Computed values

hafnium tantalum zirconium silicide (HfTaZrSi6) in P2, no. 3 by PET-OMAD-S (machine-learned potential) => bulk modulus 144 GPa